{"compound": "cyclo[CH(SiH3)CHCHCHCH]_ads → Cp_ads + SiH3_ads on PtSi(011) (Si termination, b < a < c)", "method": "r2SCAN+rVV10//rev-vdW-DF2", "remark": "not checked against measurements", "reaction energy (each species adsorbed separately) [eV]": -0.16}
{"compound": "N-decorated O vacancy near the interface of amorphous HfO2 on amorphous In3GaZn2O8", "system": "2.9 Å from interface 1 on the amorphous In3GaZn2O8 side", "method": "hybrid DFT (HSE06)", "remark": "one site in one model", "net spin moment (charge state 0) [μB]": 1, "length of the N atom's shortest bond, to Ga (charge state 0) [Å]": 1.969, "intrinsic atomic orbital (IAO) charge of the N atom (charge state 0) [e]": -0.66, "largest Hirshfeld spin of one atom, on N (charge state 0) [μB]": 0.73}
{"compound": "gaseous BMe2(O2CH)", "system": "name: (formato)dimethylborane", "method": "ωB97M-V without VV10//ωB97X-D3(BJ)", "dipole moment [D]": 1.67}
{"compound": "SiO2 on Si3N4 (model 2)", "system": "Si atom (bonded to 2 O at 1.61 to 1.65 Å and 2 N at 1.72 to 1.76 Å; 0.4 Å into the amorphous SiO2 from the interface) in a stack", "method": "r2SCAN ΔSCF on HSE06 geometries", "remark": "atoms' shifts narrowly missed their lab check; one small model of the interface; the frozen core made Si's shifts 12% too large in test molecules; includes this model's interface dipole", "core-level Si 2p binding-energy shift (relative to the mean line inside the amorphous Si3N4) [eV]": 1.03}
{"compound": "gas-phase reaction GeH3(nPr) → GeH2 + C3H8", "method": "transition-state theory on r2SCAN-D4//PBE0-D3(BJ)", "remark": "not checked against measurements", "log10 of the high-pressure rate constant in s⁻¹ (200 °C)": -11.5, "log10 of the high-pressure rate constant in s⁻¹ (300 °C)": -7.1, "log10 of the high-pressure rate constant in s⁻¹ (400 °C)": -4.0}
{"compound": "α-quartz SiO2", "system": "Sn-on-Si substitution (Sn_Si), μi = μi(pure element) for every species", "method": "r2SCAN with HSE06 band edges", "remark": "not converged with the cell's size; not checked against measurements", "formation energy with Fermi level in mid gap [eV]": 5.07, "most stable charge with Fermi level in mid gap [e]": 0.00}
{"compound": "a free-standing (011) film of 6 cation layers cut from polar orthorhombic (Pca21) HfO2", "system": "polar axis c, bare", "method": "HSE06 on r2SCAN+rVV10 geometries", "remark": "this method missed its lab check; it may have no barrier to the lower form; only metastable; the k-mesh can miss a band edge", "ionisation energy (from the bulk band edge, polarization's positive face) [eV]": 6.69, "ionisation energy (from the bulk band edge, polarization's negative face) [eV]": 8.09}
{"compound": "4H-SiC", "system": "Be-on-Si substitution (Be_Si), 4H phase, 1×10²⁰ cm⁻³ defects on Si h sites, charge state -2, without free-carrier scattering", "method": "r2SCAN + T-matrix and Boltzmann transport", "remark": "this method missed its lab check on dopants that give free carriers; the defect's scattering is probably a little low; the change in the bonds probably reaches beyond the atoms calculated", "mean phonon-defect scattering rate from the force-constant change alone (2 THz) [ns⁻¹]": 0.028, "mean phonon-defect scattering rate from the force-constant change alone (3 THz) [ns⁻¹]": 0.16, "mean phonon-defect scattering rate from the force-constant change alone (4 THz) [ns⁻¹]": 0.56, "mean phonon-defect scattering rate from the force-constant change alone (6 THz) [ns⁻¹]": 5.1, "mean phonon-defect scattering rate from the force-constant change alone (8 THz) [ns⁻¹]": 64, "mean phonon-defect scattering rate from the force-constant change alone (12 THz) [ns⁻¹]": 89}
{"compound": "low-density a-InGaZnO4 (ρ = 5.24 g/cm³)", "system": "H atom (of a hydroxyl; nearest O at 0.968 and 2.16 Å; its O has Ga at 2.09 Å (which has 5 O), Ga at 2.10 Å (5 O), Zn at 2.15 Å (4 O)) at interstitial H (charge +1; as a hydroxyl; nearest metals Ga at 2.4 Å, Ga at 2.5 Å, Ga at 2.5 Å, Ga at 2.6 Å and Zn at 2.8 Å)", "method": "DFT (r2SCAN)", "remark": "such values missed their lab check, which had only other elements; a learned potential made the glass", "quadrupole coupling C_Q of ²H [MHz]": 0.286, "field-gradient asymmetry η": 0.07}
{"compound": "GaN/SiO2 heterostructure formed on the polar surfaces of GaN", "system": "Ga atom (bonded to 1 H at 1.53 Å and 3 N at 1.96 to 1.99 Å; 0.7 Å into the GaN from the interface at the Ga face (0001) of GaN) in a stack", "method": "r2SCAN ΔSCF on HSE06 geometries", "remark": "atoms' shifts narrowly missed their lab check; one small model of the interface", "core-level Ga 2p binding-energy shift (relative to the mean line inside the GaN) [eV]": -0.42}
{"compound": "ion-pair production in the gas phase (e + NbO2Br → NbO2⁺ + Br⁻ + e)", "method": "PBE0-D3(BJ)//ωB97X-D3(BJ)", "remark": "not checked against measurements", "thermochemical threshold energy at 0 K [eV]": 8.68}
{"compound": "W", "space_group": "Im-3m, no. 229", "system": "isolated [110] nanowire with a diameter of 1.04 nm, made, 24 atoms per unit cell, T = 300 K, transport along the wire axis", "method": "DFT (r2SCAN)", "remark": "not checked against measurements; magnetic here, unlike the bulk, perhaps spuriously", "ballistic conductance [G₀]": 7.78, "ballistic conductance per cross-sectional area [×10¹⁵ S/m²]": 0.706, "ratio to the bulk's ballistic conductance per area": 0.892, "ratio to the bulk's conductivity (at the same constant relaxation time)": 0.367, "share of the ballistic conductance in the better-conducting spin channel [%]": 57}
{"compound": "reaction Ir(MeCp)* + O* → Ir(cyclo[C(CH2)CHCHCHCH])* + OH* on Ir(111)", "method": "harmonic transition-state theory on RPBE//rev-vdW-DF2", "remark": "the barrier may be too low, as DFT didn't follow the whole path", "log10 of the forward rate constant in s⁻¹ (200 °C, per site at unit coverages)": -1.3, "log10 of the forward rate constant in s⁻¹ (300 °C, per site at unit coverages)": 1.0, "log10 of the forward rate constant in s⁻¹ (400 °C, per site at unit coverages)": 2.7, "log10 of the backward rate constant in s⁻¹ (300 °C, per site at unit coverages)": 7.9}
{"compound": "α-Al2O3", "space_group": "R-3c, no. 167", "system": "Rh-on-Al substitution (Rh_Al), total magnetic moment 1 μB for q = -3 and 0 μB for q = -4", "method": "hybrid DFT (HSE06)", "remark": "one charge is never the lowest (negative U); an unsure charge correction; such values missed their lab check", "emission width at 0 K (hole capture at charge -4) [eV]": 0.61}
{"compound": "ZrO2:Ca (Pca2₁, 3.12% cation-site substitution, 1.56% of O sites vacant for charge balance)", "system": "(111) film, -1% biaxial strain, Zr31CaO63 SQS cell, homogeneous polarization switching via the tetragonal phase", "method": "HSE06 on r2SCAN+rVV10 geometries", "remark": "not checked against measurements", "switching barrier [meV per formula unit]": 32.3}
{"compound": "indium zinc oxide (amorphous, 1 In per 2 Zn)", "system": "Zn atom (bonded to 5 O; 3.86 Å from the defect) at an O vacancy holding one H (charge -1; as H on metal; the missing O was bonded to 1 In and 3 Zn; nearest metals In at 1.9 Å, Zn at 1.9 Å, Zn at 2.3 Å, Zn at 2.4 Å and Zn at 3.6 Å)", "method": "LAK on r2SCAN geometries", "remark": "such values missed their lab check; a learned potential made the glass; it may ionize in a larger cell; metals trap two of the electrons, and in HSE06 such forms are almost never as stable as charge +1; the sign means little, as η is near 1", "quadrupole coupling C_Q of ⁶⁷Zn [MHz]": -14.5}